Simulation summary

Si on the Co sublattice at the coincidence-site interface of B20 CoSi(001) and O-terminated α-quartz SiO2(0001), SiO2 strained 2.9% and 1.8% to fit a 8:7 surface-cell match at 0°, antisite density one per 1.54 nm² / r2SCAN (remark: not checked against measurements; an idealized interface, with no sites tried inside the SiO2; the partner has distorted; r2SCAN probably overstates its magnetism; the host has moments that may be an artifact; the interface was relaxed in a higher electronic state; the conductor would break within itself first; the fracture surfaces are metastable; the bare oxygen-rich face may have a lower form) / free-surface segregation energy from a substitutional site in bulk CoSi (negative if bound) (antisite atom on the CoSi fracture surface): -3.43 eV